Simulation summary

bare β-Si3N4(0001), band of the antisymmetric Si-N stretch of N bonded to Hf and two Si (mixed with the Hf-N stretch of N bonded to Hf and two Si; one mode per cell) at the reacting site after the step Hf(NEtMe)4 → Hf(NEtMe)3* + NEtMe*, 1.5 nm² cell
functional: rev-vdW-DF2
remark: not checked against measurements; the product may have lower forms
infrared intensity I⊥ (per cell, field perpendicular to the surface plane): 75 km/mol

(101)-oriented alpha-cristobalite SiO2 with 4.9 Q3 Si-OH surface sites per nm², band of the bend of OH bonded to Si (one mode per cell) at the reacting site before the step Hf-O-H* + SiCl4 → Hf-O-SiCl3* + HCl (earlier: HfCl4 binds at O-H and loses Cl as HCl, then H2O replaces the grafted group's Cl with OH, releasing HCl (three times)), 1.6 nm² cell
functional: GGA-PBEsol
remark: not checked against measurements
infrared intensity I⊥ (per cell, field perpendicular to the surface plane): 21 km/mol